With MACE-MPA-0 (machine-learned potential), we obtain for BaCrF₆ (barium chromium fluoride) in R3̄m, No. 166 (+1% biaxial strain in the (0001) plane) a lowest zone-center optical phonon frequency (negative if imaginary) of 50.11 cm-1. Calculations on the Pd-Au-In compound Pd₄AuIn in C2/m, No. 12 with TM yield a density of states within about 0.2 eV of the Fermi energy of 0.461 states/eV per atom.